Within r2SCAN+rVV10, the band of the C-H stretch of CH3 bonded to C (one mode per cell) at the reacting site before the step O-H* + O-Hf(NEtMe)3* → (O)2Hf(NEtMe)2* + HNEtMe (earlier: Hf(NEtMe)4 binds at O-H and loses NEtMe as HNEtMe) on a-SiO₂ (4.1 OH/nm²) (lateral cell size 1.5 nm²) (remark: such values missed their lab check in r2SCAN+rVV10; one small patch, and a learned potential made the glass) is found to have a wave number (harmonic) of 3078 cm⁻¹, an anharmonic frequency (Morse estimate) of 2951 cm⁻¹ and a harmonic vibrational frequency upon H-to-D isotopic substitution of 2272 cm⁻¹.

Within r²SCAN, a defect pair of a substitutional sulfur dopant and the oxygen interstitial in diamond cubic Si in Fd-3m, No. 227 (charge +2, Cs symmetry, local vibrational mode: the 2nd highest of 2, mainly a stretch of Si-O) is found to have a wave number within the harmonic approximation of 640 cm⁻¹, a harmonic wavenumber for a supercell of 64 lattice sites with single-k-point sampling of 648 cm⁻¹ and a ¹⁸O-labelled mode wavenumber in the harmonic approximation (label replacing the ¹⁶O of the defect) of 636 cm⁻¹.

F on O's site next to interstitial H in α-Al2O3 in R-3c (charge 0, C1 symmetry, local vibrational mode: the highest of 3) was studied in r²SCAN, where its wave number within the harmonic approximation equals 1814 cm⁻¹, its harmonic wavenumber for a supercell of 80 lattice sites with single-k-point sampling equals 1809 cm⁻¹ and its wavenumber ν̃ in the harmonic approximation for ²H on the defect's H site equals 1303 cm⁻¹.

Within rev-vdW-DF2, the band of the bend of OH bonded to two Hf (mixed with the Hf-O stretch of OH bonded to two Hf; the 4th highest in wavenumber of 5 such; one mode per cell) at the reacting site before the step O-H* + O-HfCl3* → (O)2HfCl2* + HCl (earlier: HfCl4 binds at O-H and loses Cl as HCl) on hydroxylated (-111)-oriented monoclinic HfO₂ surface with 2.3 × 10¹⁴ terminal and 2.3 × 10¹⁴ bridging OH per cm² (lateral cell size 1.3 nm²) (remark: such values missed their lab check in r2SCAN+rVV10; less sure, as it couples to atoms that were held) is found to have a wave number (harmonic) of 592 cm⁻¹.